- Ga₁₂Al₆O₂N₁₃As₃ (P3), two widely spaced dopants: r2SCAN DOS near EF (about ±0.4 eV) 0.085 states/eV per atom
- Cs2TeCl4Br2 (I4/mmm), (100) surface, 7.5 Å film: v2-sregTM calculated band gap 2.84 eV
- In₃As₂Sb(110) surface (Cmc2₁), 13.0 Å thick film: mTASK ionization energy 4.93 eV
- YScGa, (100) film, about 8 Å thick (on the ordered crystal's own axes), with In for the outermost Ga: PBEsol calculated band gap 0.00 eV